reaction Rh(hfac)(CO)2* + O* → Rh(hfac)(CO)* + CO2* on Rh(211) precovered with 5.6 O per nm², 1.78 nm² cell, hfac: hexafluoroacetylacetonate | harmonic transition-state theory on r²SCAN+rVV10//rev-vdW-DF2 (remark: the same calculation in rev-vdW-DF2 missed its lab check on clean surfaces' barriers; the layer rearranges into a higher form than its reference, and a lower one may exist; the barrier may be too high, as the path starts above the reactants' lowest state; the barrier may be too low, as DFT didn't follow the whole path; the slab's lower magnetic state isn't used; may be too fast, as any rise to the separated fragments isn't counted) | log10 of the forward rate constant in s⁻¹ (200 °C, per site at unit coverages) -3.0 | log10 of the forward rate constant in s⁻¹ (300 °C, per site at unit coverages) -0.2 | log10 of the forward rate constant in s⁻¹ (400 °C, per site at unit coverages) 1.8
reaction Ru(cymene)(chd)* + O* → Ru(cyclo[CH2CHCHCHCHCH])(cymene)* + OH* on Ru(0001) precovered with 5.0 O per nm², 1.59 nm² cell, chd: 1,3-cyclohexadiene, cymene: p-cymene | harmonic transition-state theory on r²SCAN+rVV10//rev-vdW-DF2 (remark: the same calculation in rev-vdW-DF2 missed its lab check on clean surfaces' barriers; may be too fast, as any rise to the separated fragments isn't counted) | log10 of the forward rate constant in s⁻¹ (200 °C, per site at unit coverages) 0.1 | log10 of the forward rate constant in s⁻¹ (300 °C, per site at unit coverages) 2.4 | log10 of the forward rate constant in s⁻¹ (400 °C, per site at unit coverages) 4.1
*CH3OH → *CH2OH + *H on CO*-precovered Ir(111), 7.8 CO* nm⁻², slab area 1.03 × 10⁻¹⁴ cm² per cell | harmonic transition-state theory on rev-vdW-DF2 (remark: this method missed its lab check on clean surfaces' barriers; the layer rearranges into a higher form than its reference, and a lower one may exist) | log10 of the forward rate constant in s⁻¹ (200 °C) 3.3 | log10 of the forward rate constant in s⁻¹ (300 °C) 5.0 | log10 of the forward rate constant in s⁻¹ (400 °C) 6.1 | log10 of the backward rate constant in s⁻¹ (300 °C, per site at unit coverages) 5.1 | log10 of the reaction probability per collision from the gas (300 °C, if the layer doesn't block it) -8.8
step Si2H6* + Br* → SiH3SiH2* + HBr* on tetragonal MoSi2(110) terminated by Mo/Si | harmonic transition-state theory on RPBE//rev-vdW-DF2 (remark: an adsorbate has partly split) | log10 of the forward rate constant in s⁻¹ (200 °C, per site at unit coverages) 1.1 | log10 of the forward rate constant in s⁻¹ (300 °C, per site at unit coverages) 3.1 | log10 of the forward rate constant in s⁻¹ (400 °C, per site at unit coverages) 4.6 | log10 of the backward rate constant in s⁻¹ (300 °C, per site at unit coverages) 11.3
reaction Ni(CH2CHCH2)2* → Ni(CH2CHCH2)* + CH2CHCH2* on Ni-terminated δ-Ni2Si(100) (axes b < a < c) precovered with 13.4 Si per nm², slab area 1.05 × 10⁻¹⁴ cm² per cell | harmonic transition-state theory on r²SCAN+rVV10//rev-vdW-DF2 (remark: the same calculation in rev-vdW-DF2 missed its lab check on clean surfaces' barriers; the surface itself rearranges; may be too fast, as any rise to the separated fragments isn't counted) | log10 of the forward rate constant in s⁻¹ (200 °C) 7.6 | log10 of the forward rate constant in s⁻¹ (300 °C) 8.5 | log10 of the forward rate constant in s⁻¹ (400 °C) 9.2 | log10 of the reaction probability per collision from the gas (300 °C) 0.0
reaction MoH2Cp2* → MoH2(Cp)* + (Cp)* on Mo(321) precovered with 6.6 CO per nm², slab area 1.67 × 10⁻¹⁴ cm² per cell | harmonic transition-state theory on r²SCAN+rVV10//rev-vdW-DF2 (remark: the same calculation in rev-vdW-DF2 missed its lab check on clean surfaces' barriers; an adsorbate's ring lies on the surface, and has nearly left its metal; the barrier may be too high, as the path starts above the reactants' lowest state; may be too fast, as any rise to the separated fragments isn't counted) | log10 of the forward rate constant in s⁻¹ (200 °C) 7.9 | log10 of the forward rate constant in s⁻¹ (300 °C) 8.7 | log10 of the forward rate constant in s⁻¹ (400 °C) 9.3
Al(CH3CH(CH2)CH3)3Cl* → Al(CH3CH(CH2)CH3)3* + Cl* on the Al-terminated NiAl(100) surface | harmonic transition-state theory on r²SCAN+rVV10//rev-vdW-DF2 (remark: the same calculation in rev-vdW-DF2 missed its lab check on barriers; no saddle was found on the path) | log10 of the forward rate constant in s⁻¹ (200 °C) 7.5 | log10 of the forward rate constant in s⁻¹ (300 °C) 8.8 | log10 of the forward rate constant in s⁻¹ (400 °C) 9.7 | log10 of the backward rate constant in s⁻¹ (300 °C, per site at unit coverages) 5.9
loss of one H atom from adsorbed Ti(CH3)Cl3 to the Si/Ti-terminated Ti5Si3(0001) surface, leaving Ti(CH2)Cl3* and H* | harmonic transition-state theory on r²SCAN+rVV10//rev-vdW-DF2 (remark: the same calculation in rev-vdW-DF2 missed its lab check on barriers; run without spin, with rev-vdW-DF2's change with spin added; the program warned about an electronic state; it probably has a faster way to split) | log10 of the forward rate constant in s⁻¹ (200 °C) 9.0 | log10 of the forward rate constant in s⁻¹ (300 °C) 9.5 | log10 of the forward rate constant in s⁻¹ (400 °C) 9.9 | log10 of the backward rate constant in s⁻¹ (300 °C, per site at unit coverages) -2.5 | log10 of the reaction probability per collision from the gas (300 °C) 0.0
the reaction Al(CH3)2Cl2* → Al(CH3)2Cl* + Cl* on Al-terminated Ni2Al3(10-11) | harmonic transition-state theory on RPBE//rev-vdW-DF2 | log10 of the forward rate constant in s⁻¹ (200 °C) 9.3 | log10 of the forward rate constant in s⁻¹ (300 °C) 9.8 | log10 of the forward rate constant in s⁻¹ (400 °C) 10.2 | log10 of the backward rate constant in s⁻¹ (300 °C, per site at unit coverages) 8.4
CH3C(CH2)NCCH3* → CH3CNC(CH2)CH2* + H* step on a θ-CuAl2(101) slab with mixed Al/Cu termination | harmonic transition-state theory on rev-vdW-DF2 (remark: this method missed its lab check on barriers) | log10 of the forward rate constant in s⁻¹ (200 °C) 4.2 | log10 of the forward rate constant in s⁻¹ (300 °C) 5.8 | log10 of the forward rate constant in s⁻¹ (400 °C) 7.0 | log10 of the backward rate constant in s⁻¹ (300 °C, per site at unit coverages) 5.8